DFT-r2SCAN gives Ga<sub>3</sub>AlN<sub>2</sub>P<sub>2</sub> (P3m1, No. 156) (-0.75% uniaxial strain along [11-20]) a near-Fermi-level density of states (DOS, window half-width ≈ 0.2 eV) of 0.060 states/eV per atom, an elastic strain energy of 0.400 meV atom⁻¹ and a uniaxial tensile stress (negative in compression) of -1.122 GPa.

WC gives the Ir-Pt-Cu-Al compound IrPtCu<sub>2</sub>Al<sub>4</sub> (Cmm2, No. 35) a near-Fermi-level density of states (DOS, window half-width ≈ 0.2 eV) of 0.272 states/eV per atom.

DFT (LDA) predicts that the titanium rhodium germanide TiRh<sub>2</sub>Ge<sub>2</sub> (I4/mmm, No. 139) (+3% biaxial strain in the (001) plane, other dimensions held) has a near-Fermi-level density of states (DOS, window half-width ≈ 0.2 eV) of 0.736 states/eV per atom.

HISS+SOC gives TiTaCu (P4/nmm) (on the lattice of TiWCu) a near-Fermi-level density of states (DOS, window half-width ≈ 0.2 eV) of 0.701 states/eV per atom.

DFT-PBEsol gives the La-Ni-Zn-Ga compound LaNiZnGa<sub>2</sub> (I-4m2, No. 119) a near-Fermi-level density of states (DOS, window half-width ≈ 0.2 eV) of 0.777 states/eV per atom.

WC predicts that the Ir-Pt compound IrPt<sub>3</sub> (I4/mmm, No. 139) has a near-Fermi-level density of states (DOS, window half-width ≈ 0.2 eV) of 1.584 states/eV per atom and an average v<sub>F</sub> of 3.499 10⁵ m/s.

r²SCAN+SOC gives BaLiSi (P63/mmc) a near-Fermi-level density of states (DOS, window half-width ≈ 0.2 eV) of 1.470 states/eV per atom.

DFT-PBEsol predicts that the Co-Cu-In compound CoCuIn<sub>3</sub> (P3m1, No. 156) (+1% biaxial strain in the (11-20) plane) has a near-Fermi-level density of states (DOS, window half-width ≈ 0.2 eV) of 0.382 states/eV per atom, an unscreened plasma energy averaged over polarisation directions of 4.253 eV, a product of resistivity and electron mean free path, averaged over directions of 16.47 10⁻¹⁶ Ω m², an elastic strain energy of 1.940 meV atom⁻¹ and a mean in-plane stress σ<sub>∥</sub> (positive = tensile) of 1.707 GPa.